We ran r2SCAN on the (211) surface plane of CaMg3Cd12Te16 in I-43m and found that its surface energy is 0.45 J m⁻².
When L11 NiCu is calculated with r2SCAN+rVV10, the formation enthalpy is 0.04 eV atom⁻¹.
We ran r2SCAN+rVV10 on ScAsTe3 in P21/m and found that its atomic volume is 30.1 Å³/atom.
When double perovskite Ca2ZnTeO6 is calculated with r2SCAN, the formation enthalpy is -2.26 eV atom⁻¹.
We ran HSE06 on Zn3Ni36FeO40 in P-1 and found that its theoretical electronic band gap is 2.62 eV.
We ran r2SCAN on the (0001) surface plane of In6Al7 in R-3m (remark: on the first side of (0001), nearest to Al) and found that its NH3 dissociation barrier relative to the adsorbed molecule at the r2SCAN level is 1.46 eV, its activation barrier Ea for dissociative adsorption of NH3(g) calculated with the r2SCAN functional is 1.06 eV and its transition-state energy ETS for dissociative adsorption of NH3 (r²SCAN) is 1.061 eV.
When the (100) surface plane of Mg2Rh3Si in Cmmm is calculated with r2SCAN, the workfunction is 4.44 eV.
When K2BeSnTe4 in I-42m is calculated with the study of doping limits (r2SCAN+rVV10, against HSE06's band edges), the upper limit of the Fermi level under n-type doping, measured down from the CBM is 0.10 eV.
When ZrNi4As2 in P42/mnm (compare: elements) is calculated with LDA, the volume in the local-density approximation is 12.60 Å³/atom, the E_f (LDA) is -0.635 eV atom⁻¹ and the maximum local magnetic moment (LDA) is 0.00 μ_B.
When Mn2Ga2S5 in P-3m1 is calculated with r2SCAN+rVV10, the formation enthalpy is -0.95 eV atom⁻¹.
We ran r2SCAN on the (210) surface plane of GdNiZn in Pnma and found that its r2SCAN-calculated energy of nondissociative adsorption of H2S is -0.65 eV.
We ran r2SCAN on BaReN3 in C2/c and found that its net magnetic moment μ is 0.00 Bohr magnetons per atom.